{"compound": "AgAlS2", "space_group": "P3m1", "method": "r2SCAN", "formation energy from the elements [eV per atom]": -0.86}
{"compound": "Cu2TiY", "space_group": "P4/mmm, #123", "method": "HSE06", "remark": "doubtful", "formation energy from the elements [eV per atom]": -0.09}
{"compound": "Al4CuTi", "space_group": "Cmmm, #65", "method": "HSE06", "formation energy from the elements [eV per atom]": -0.04}
{"compound": "As2GeO5", "space_group": "Cmc21", "method": "r2SCAN", "formation energy from the elements [eV per atom]": -1.37}